First-principles data

crystal; functional; remark; DC dielectric constant
a-(Nb2O5)0.39(La2O3)0.35(Al2O3)0.26; r2SCAN; a learned potential made the glass; 19.9
a-Ge18Sb21Se61; r2SCAN; a learned potential made the glass; 16.4
amorphous Sn48Al23Si20Zn9 oxide; r2SCAN; a learned potential made the glass; 11.2
a-(SiO2)0.71(La2O3)0.258(B2O3)0.032; r2SCAN; a learned potential made the glass; 11.3
amorphous In55Ga19Sn15Zn11 oxide; r2SCAN; a learned potential made the glass; 15.1
amorphous Si75H25 at 1.991 g/cm³; r2SCAN; a learned potential made the glass; 11.5
a-(ZrO2)0.78(Ta2O5)0.22; r2SCAN; a learned potential made the glass; 23.3
a-(TiO2)0.78(SiO2)0.22; r2SCAN; a learned potential made the glass; 21.6
a-(SiO2)0.726(La2O3)0.236(B2O3)0.038; r2SCAN; a learned potential made the glass; 10.8
a-(Ta2O5)0.493(HfO2)0.254(TiO2)0.254; r2SCAN; a learned potential made the glass; 20.2
amorphous Ge23Sb22Se29S26; r2SCAN; a learned potential made the glass; 19.5
a-Si0.81B0.14Ca0.05O1.253N0.418; r2SCAN; a learned potential made the glass; 5.08
a-(ZrO2)0.788(Ta2O5)0.212; r2SCAN; a learned potential made the glass; 22.5
a-(SiO2)0.5(ZrO2)0.3(HfO2)0.2; r2SCAN; a learned potential made the glass; 9.54
amorphous Si67Al33 oxynitride with 56% N; r2SCAN; a learned potential made the glass; 7.94
a-(GeO2)0.66(ZrO2)0.216(TiO2)0.093(Bi2O3)0.031; r2SCAN; a learned potential made the glass; 10.2